Calculated properties

* Al(C₂H₅)₃ adsorbate on Al/Ni-terminated NiAl(110) with a preadsorbed Me-amd density of 3.0 nm⁻², 1.64 nm² cell, Me-amd: N,N'-dimethylacetamidinate: rev-vdW-DF2 intra-adsorbate Al–C bond length 1.98 Å, carbon–carbon bond length in the adsorbate 1.54 Å
* AlH(CH₃) adsorbed on the Al-terminated (100) face of RuAl after preadsorption of 11.2 CO species per nm², 1.07 nm² cell: rev-vdW-DF2 (remark: the layer rearranges into a higher form than its reference, and a lower one may exist; an adsorbed state may be short-lived) intra-adsorbate Al–C bond length 1.94 Å, length of the longest C-H bond within the adsorbed species 1.10 Å, intra-adsorbate Al–H bond length 1.57 Å